Ta₂VW₃ (P4/mmm, tetragonal)
functional: PET-OMat-S (machine-learned potential)
bulk modulus B: 238 GPa

Ca₂Sc₃InO₈ (Cm, monoclinic)
functional: HSE06
formation energy from the elements: -3.15 eV/atom

In₄GaAs₅(100) surface (I4̄m2, tetragonal), slab thickness = 6.4 Å
functional: PBEsol
CBM depth below vacuum: 4.64 eV

Y3Ir2NiAl3 (P31m), neutral Ir vacancy, 27-atom cell, from the pure elements
functional: vdW-DF-cx
remark: doubtful: it includes the strain energy of another functional's geometry
energy of formation: 2.02 eV

Sc5Ti3N8 (R-3m), neutral N vacancy (next to 4 Sc and 2 Ti), 32-atom cell
functional: r2SCAN
density of states N(E) averaged over approximately E_F ± 0.4 eV: 0.288 states/eV per atom

Pt₄Ni₃Ga(100) surface (I4/mmm, tetragonal), slab thickness = 9.6 Å
functional: PBEsol
⟨d_NN⟩: 2.570 Å
geometric slab thickness excluding atomic radii: 7.984 Å
smallest interatomic separation: 2.531 Å

Ta₃NbZn₄ (I4mm, tetragonal)
functional: HSE06
formation energy from the elements: 0.17 eV/atom

Fe₂P₂O₇(010) surface (C2/m, monoclinic), slab thickness = 4.0 Å
functional: r2SCAN
⟨d_NN⟩: 1.609 Å
geometric slab thickness excluding atomic radii: 2.524 Å
smallest interatomic separation: 1.520 Å

CoPt₂O₆, thin (101̄0)-oriented layer, ~13 Å thick, indexed on the ordered crystal's axes
functional: r2SCAN
remark: doubtful
vacuum work function: 5.63 eV

TlPO₃(001) surface (P2₁/c, monoclinic), slab thickness = 18.1 Å
functional: N12
remark: doubtful: it includes the strain energy of another functional's geometry
surface energy γ: 0.08 J/m2

Ca2Ag4ZnGa3 (P-4m2), neutral Ca vacancy, 30-atom cell
functional: r2SCAN
density of states N(E) averaged over approximately E_F ± 0.4 eV: 0.440 states/eV per atom

HfTiNi2 (R-3m), (11-20) surface, 6.2 Å film
functional: PET-OMat-S (machine-learned potential)
surface energy γ: 1.87 J/m2